DFT results

Crystal & Space group & Theory & Result \\
\hline
ScPd₃Sn₂ & Cmmm & r2SCAN & electrons per atom (filled shells, Sc 3d) 1.7; band centre from the Fermi level (filled shells, Sc 3d) -2.75 eV; electrons per atom (filled shells, Pd 4d) 9.4; band centre from the Fermi level (filled shells, Pd 4d) -3.48 eV; electrons per atom (filled shells, Sn 5s) 1.5; band centre from the Fermi level (filled shells, Sn 5s) -7.54 eV \\
La₃Ru₂Ga₂ & P2₁/m & r2SCAN & electrons per atom (filled shells, Ga 4s) 1.2; band centre from the Fermi level (filled shells, Ga 4s) -6.36 eV; electrons per atom (filled shells, Ga 4p) 2.0; band centre from the Fermi level (filled shells, Ga 4p) -1.93 eV \\
TlSbP₂Se₆ & P2₁ & r²SCAN+rVV10 & electrons per atom (filled shells, P 3p) 3.0; electrons per atom (filled shells, Se 4p) 4.4; band centre from the valence band top (filled shells, Se 4p) -2.38 eV \\
Li₄Pu₃AsS₈ & R3̄m & r2SCAN & electrons per atom (filled shells, Pu 6d) 2.1; electrons per atom (filled shells, Pu 5f) 5.3; band centre from the valence band top (filled shells, Pu 5f) -0.71 eV; electrons per atom (filled shells, As 4s) 1.9; band centre from the valence band top (filled shells, As 4s) -10.46 eV; electrons per atom (filled shells, As 4p) 2.4 \\
ZnRuSbO₆ & P4₂nm & r2SCAN & electrons per atom (filled shells, Sb 5p) 1.0; band centre from the valence band top (filled shells, Sb 5p) -5.38 eV; electrons per atom (filled shells, O 2p) 5.0; band centre from the valence band top (filled shells, O 2p) -3.24 eV \\
Y₁₀Sb₃Te₃ & P6̄2m & r²SCAN+rVV10 & electrons per atom (filled shells, Y 4d) 2.3; band centre from the Fermi level (filled shells, Y 4d) -2.00 eV; electrons per atom (filled shells, Sb 5s) 1.5; band centre from the Fermi level (filled shells, Sb 5s) -10.08 eV; electrons per atom (filled shells, Sb 5p) 3.7; band centre from the Fermi level (filled shells, Sb 5p) -3.24 eV \\
Mg₃MnSe₄ & Pmn2₁ & r²SCAN+rVV10 & electrons per atom (filled shells, Mn 3d) 5.3; band centre from the valence band top (filled shells, Mn 3d) -2.23 eV; electrons per atom (filled shells, Se 4p) 5.4; band centre from the valence band top (filled shells, Se 4p) -1.99 eV \\
HfZr₂Ni₄Bi₂Sb₂ & I4̄2m & r2SCAN & electrons per atom (filled shells, Bi 6s) 1.6; band centre from the valence band top (filled shells, Bi 6s) -11.39 eV; electrons per atom (filled shells, Bi 6p) 3.6; band centre from the valence band top (filled shells, Bi 6p) -3.15 eV; electrons per atom (filled shells, Sb 5s) 1.6; band centre from the valence band top (filled shells, Sb 5s) -9.66 eV \\